Calculated properties

With PBE0, we obtain for D022 Pd3Ta (space group I4/mmm, No. 139) a total magnetic moment per atom of 0.0 Bohr magnetons per atom.
With HSE06+D3, we obtain for Pt2B (space group P63/mmc) a total magnetic moment per atom of 0.0 Bohr magnetons per atom.